DFT results

trigonal Te, (0001) biaxial strain, ε = -1% by PBE -> lowest optical-branch frequency at the BZ center (negative for an imaginary mode) 81.60 cm^-1
TiGe3O8 in C2/m, (010) biaxial strain, ε = +1% by PBEsol -> average electron effective mass 1.18 mₑ
ZnMgSe2 in R-3m by PBE (remark: doubtful) -> hole effective mass (harmonic mean over directions) 0.567 mₑ
PbSi3C3Sn in P3m1, (0001) biaxial strain, ε = +0.8% by rev-vdW-DF2 -> strain energy 2.223 meV/atom, direction-averaged in-plane stress σip (positive for tension) 2.976 GPa
CdAs2O6 in P-31m by PET-OMat-S (machine-learned potential) -> lowest optical-branch frequency at the BZ center (negative for an imaginary mode) 123.5 cm^-1
Ni4YYb3Sb4 in P-43m, at p = 12 GPa by r2SCAN -> V/N 18.9 Å³ per atom
CaAl2HfO6 in R32 by PBE -> V/N 10.1 Å³ per atom
ZnAu in P63/mmc by rSCAN -> electronic DOS in a window of about ±0.2 eV centered on the Fermi energy 0.240 states/eV per atom